Q: What does HSE06 hybrid DFT give for trigonal Ge2 Sr1 Te3 (#164)?
A: The formation energy is -0.59 eV/atom.

Q: What does HSE06+D3(BJ) give for monoclinic As4 S3 Se2 (#15) (-3.6% uniaxial strain along [100])?
A: The electron band mass is 0.53 m0.

Q: What does DFT (PBEsol) give for V2Fe3Ni3 (Pmmm) (remark: doubtful)?
A: The density of states N(E) averaged over approximately E_F ± 0.2 eV is 0.586 states/eV per atom, the DOS spin polarization near E_F is -66.77 % and the maximum spin magnetic moment on a single atom is 1.984 Bohr magnetons.

Q: What does M06-SX give for rhombohedral Ni3 O6 Pt1 (#146) (remark: not the ground state)?
A: The net spin moment is 0.40 μB/atom.

Task: estimate the DFT (PBEsol) result for hexagonal Cd1 Ni5 (#189).
Answer: net spin moment 0.36 μB/atom

Task: estimate the PBEsol+DMFT result for tetragonal Al2 Ni1 Ru2 (#107).
Answer: largest persistent d-electron local moment in the paramagnet 0.278 Bohr magnetons, maximum equal-time d-shell moment 1.500 Bohr magnetons and quasiparticle mass renormalisation 1.358

Task: estimate the DFT (PBEsol) result for monoclinic C5 Mo1 V1 Zr3 (#8).
Answer: density of states N(E) averaged over approximately E_F ± 0.2 eV 0.345 states/eV per atom

Q: What does WC give for SrCa2Ni9 (R-3m)?
A: The DOS spin polarization near E_F is -28.70 % and the maximum spin magnetic moment on a single atom is 0.333 Bohr magnetons.